Calculated properties

1. Sc3GaN4 in R-3m: PET-OMAD-S (machine-learned potential) V/N 11 Å³/atom
2. B2 CaPd: PET-OMAD-S (machine-learned potential) Hill shear modulus 18.71 GPa, modulus of elasticity (Hill average) 50.82 GPa, C11 72.58 GPa, C12 53.20 GPa, C44 29.01 GPa, ν_VRH 0.358
3. SrMg2N2 in P-3m1, (0001)-plane biaxial strain: +0.8%: PBE average electron effective mass 0.16 mₑ
4. ScYAlN3 in P3m1: LDA lowest zone-center optical phonon frequency (negative if imaginary) 151.0 cm⁻¹
5. SnSi7 in R3m: PBEsol C44 45.11 GPa, ν_VRH 0.260, theoretical Vickers hardness (H_v, empirical model) 7.060 GPa, polycrystalline longitudinal sound velocity 6.903 km/s, transverse sound velocity v_t of the polycrystalline aggregate 3.930 km/s, Debye temperature from elastic constants 466.8 K
6. CsCl-type TaW, (1+1) SL: LDA V/N 16 Å³/atom
7. B2 ScCu: MACE-MPA-0 (machine-learned potential) polycrystalline longitudinal sound velocity 5.111 km/s, transverse sound velocity v_t of the polycrystalline aggregate 2.852 km/s, Debye temperature from elastic constants 365.2 K
8. MnP-type platinum silicide: optB86b-vdW calculated band gap 0.0 eV [experiment: band gap 0 eV (B31, a metal, no gap)]